Computed values

Within r2SCAN with hybrid band edges, the a-Si0.6Hf0.4O2/gallium nitride interface (remark: a learned potential made the glass; this method failed a lab check: barrier for electrons) is found to have a CBO (barrier for electrons) of 3.202 eV.

Within r2SCAN+rVV10 with HSE06 band edges, the zirconium(0001)/scandium nitride (001) interface is found to have a ΦBn of -0.42 eV.

a ZrNi3 contact on AlGaAs2(001) was studied in r2SCAN with HSE06 band edges (remark: this method failed its lab check), where its ΦBn equals 0.78 eV and its ΦBp equals 0.96 eV.

monolayer MoTe2 on TiC(100) was studied in r2SCAN+rVV10 with HSE06 band edges (remark: this method failed a lab check: a barrier's change between two contacts, against spectra), where its ΦBn equals 0.578 eV and its ΦBp equals 0.798 eV.

Within r2SCAN with HSE06 band edges, a cobalt disilicide contact on silicon(001), with segregated Zr (remark: this method failed its lab check) is found to have a ΦBn of 0.36 eV and a ΦBp of 0.76 eV.

Within r2SCAN+rVV10 with HSE06 band edges, titanium(10-11) [P6_3/mmc] on top of titanium cobalt antimonide (110) [F-43m] (remark: this method failed a lab check: a barrier's change between two metals on one substrate) is found to have a ΦBn of 0.43 eV and a ΦBp of 0.97 eV.

Within r2SCAN+rVV10 with HSE06 band edges, tantalum dioxide (100) [P4_2/mnm] on top of magnesium niobate (100) [Pbcn] (remark: this method failed a lab check: a barrier's change between two metals on one substrate) is found to have a ΦBn of 0.67 eV and a ΦBp of 4.51 eV.

Within r2SCAN+rVV10 with HSE06 band edges, aluminum(100) [Fm-3m] on top of barium hydride chloride (001) [P4/nmm] (remark: this method failed a lab check: a barrier's change between two metals on one substrate) is found to have a ΦBn of 2.04 eV and a ΦBp of 2.39 eV.